When the etch step (*NH)SiF2(CH3) + HF(g) + NH3(g) → *NH2 + NH3(g) + SiF3(CH3)(g) (HF breaking the last Si-N back bond, with NH3 as the proton's relay) on (101) surface of α-cristobalite SiO<sub>2</sub> with a single-silanol density of 4.9 nm⁻² (1.63 nm² supercell) is calculated with RPBE//r²SCAN+rVV10 (remark: r2SCAN+rVV10 missed its lab check on barriers; a lower path may exist; a proton is already shared or passed in the adsorbed state), the activation energy E<sub>a</sub> with respect to the adsorbed reactant state is 0.53 eV.